Calculated properties

tetragonal RuBi$_4$I$_2$ [I4/m], electron transport by r2SCAN with spin–orbit coupling (remark: The undoped crystal's own electrons and holes change the coefficient by 10 μV/K or more up to 10¹⁸ per cm³ at 600 K and up to 10¹⁹ at 900 K, and the second set's often at heavier doping and lower temperature too. Those values hang on the gap, and on giving electrons and holes the same relaxation time. r2SCAN usually makes a gap too narrow. HSE06 gives these bands a gap of 0.83 eV) -> S (600 K, doping 1e+18 cm⁻³) -492 uV/K, S (600 K, doping 1e+19 cm⁻³) -422 uV/K, S (600 K, doping 1e+20 cm⁻³) -236 uV/K, S (600 K, doping 1e+21 cm⁻³) -69 uV/K
Sr3AgSbO6 [R-3c], holes by HSE06 with spin–orbit coupling -> S (600 K, doping 1e+18 cm⁻³) 798 uV/K, S (600 K, doping 1e+19 cm⁻³) 600 uV/K, S (600 K, doping 1e+20 cm⁻³) 402 uV/K, S (600 K, doping 1e+21 cm⁻³) 202 uV/K
orthorhombic K$_2$SbF$_5$ [Cmcm], valence-band holes by HSE06 with spin–orbit coupling (remark: The holes are so heavy that they may hop rather than move in bands, which the calculation assumes) -> S (600 K, doping 1e+18 cm⁻³) 794 uV/K, S (600 K, doping 1e+19 cm⁻³) 595 uV/K, S (600 K, doping 1e+20 cm⁻³) 397 uV/K, S (600 K, doping 1e+21 cm⁻³) 196 uV/K
orthorhombic Ga$_2$GeO$_5$ [Cmcm], electron transport by HSE06 with spin–orbit coupling -> S (600 K, doping 1e+18 cm⁻³) -423 uV/K, S (600 K, doping 1e+19 cm⁻³) -231 uV/K, S (600 K, doping 1e+20 cm⁻³) -79 uV/K
monoclinic Zn$_2$Si$_2$As$_3$P [C2], electron transport by r2SCAN with spin–orbit coupling -> S (600 K, doping 1e+18 cm⁻³) -585 uV/K, S (600 K, doping 1e+19 cm⁻³) -388 uV/K, S (600 K, doping 1e+20 cm⁻³) -202 uV/K, S (600 K, doping 1e+21 cm⁻³) -80 uV/K
rhombohedral BaPtF$_6$ [R-3m], electron transport by HSE06 with spin–orbit coupling -> S (600 K, doping 1e+18 cm⁻³) -830 uV/K, S (600 K, doping 1e+19 cm⁻³) -632 uV/K, S (600 K, doping 1e+20 cm⁻³) -434 uV/K, S (600 K, doping 1e+21 cm⁻³) -243 uV/K
orthorhombic Ag$_2$SiS$_3$ [Cmc2$_1$], valence-band holes by r2SCAN with spin–orbit coupling -> S (600 K, doping 1e+18 cm⁻³) 633 uV/K, S (600 K, doping 1e+19 cm⁻³) 435 uV/K, S (600 K, doping 1e+20 cm⁻³) 240 uV/K, S (600 K, doping 1e+21 cm⁻³) 89 uV/K
rhombohedral ZnGa$_4$As$_4$S [R3m], valence-band holes by r2SCAN with spin–orbit coupling (remark: The undoped crystal's own electrons and holes change the coefficient by 10 μV/K or more up to 10¹⁸ per cm³ at 900 K, and the second set's often at heavier doping and lower temperature too. Those values hang on the gap, and on giving electrons and holes the same relaxation time. r2SCAN usually makes a gap too narrow. HSE06 gives these bands a gap of 1.32 eV) -> S (600 K, doping 1e+18 cm⁻³) 483 uV/K, S (600 K, doping 1e+19 cm⁻³) 291 uV/K, S (600 K, doping 1e+20 cm⁻³) 141 uV/K, S (600 K, doping 1e+21 cm⁻³) 55 uV/K